DFT results

Q: What does DD-RSH-CAM give for Bi on Zn's site in ZnTe [F-43m]?
A: The shortest Bi–Te separation, defect charge +1 is 2.93 Å, the off-center displacement of Bi (charge state +1) is 0.17 Å, the shortest Bi–Te separation, defect charge 0 is 2.91 Å, the off-center displacement of Bi (charge state 0) is 1.10 Å, the shortest Bi–Zn separation, defect charge -1 is 2.73 Å and the off-center displacement of Bi (charge state -1) is 1.08 Å.